At the GGA-PBEsol level, BaPbSr₂Hf₄O₁₂ [P4/mmm] (remark: doubtful: it includes the strain energy of another functional's geometry) shows an energy of mixing from BaSrHf2O6 and PbSrHf2O6 in the P4/mmm structure of -0.351 meV/atom.